LDA run on ordered Si0.5Ge0.5 in P-3m1 finished: hole mass (harmonic mean over directions) = 0.199 m_e
mBJ run on aluminium oxide (Al2O3) in R-3, (0001) plane strained biaxially by -1.5% (remark: doubtful) finished: hole mass (harmonic mean over directions) = 2.417 m_e